* MoZrS₂Te₂ in Cm, atomically thin sheet, 1L: HISS (remark: doubtful) theoretical smallest direct gap 0.721 eV
* Bi₂MgSr₂ in Cmc2₁, (110) surface plane, 18.8 Å slab: PBEsol theoretical smallest direct gap 0.421 eV
* PtSnSSe₃ in Cm, atomically thin sheet, 1L: HSE06+D3 theoretical smallest direct gap 2.178 eV
* HgPb₂S₃ in C2/m, (100) surface plane, 12.0 Å slab: HISS+SOC theoretical smallest direct gap 1.888 eV
* CsHSe, (100) film, about 10 Å thick (on the ordered crystal's own axes), with Tl for the outermost Cs: HISS+SOC theoretical smallest direct gap 2.954 eV
* RhBr₃ in C2/m, atomically thin sheet, 3-layer slab: HISS theoretical smallest direct gap 3.431 eV
* ordered Mg₀.₂₅Zn₀.₇₅Te, slab cut parallel to the (112̄0) plane, thickness t ≈ 11 Å: HSE06 theoretical smallest direct gap 2.977 eV
* Ge₂Si₁₀H₃, atomically thin sheet, Br substituted for the outermost H atoms: sX-LDA theoretical smallest direct gap 1.251 eV
* HgBa₂PSb in P2₁/m, (010) surface plane, 11.7 Å slab: r2SCAN theoretical smallest direct gap 0.792 eV
* SnCdPb₂Te₄ in R3m, (112̄0) surface plane, 4.5 Å slab: HSE06 theoretical smallest direct gap 1.709 eV
* Cu₂O in Cmcm, (100) surface plane, 5.5 Å slab: PBEsol theoretical smallest direct gap 0.249 eV; vs experimental value: bulk Cu2O (Pn-3m): band gap = 2.1 eV (direct)
* Ga2TeS in C2/m, sheet, 2 layers: HISS theoretical smallest direct gap 2.155 eV, directionally averaged hole effective mass (harmonic mean) 2.506 m₀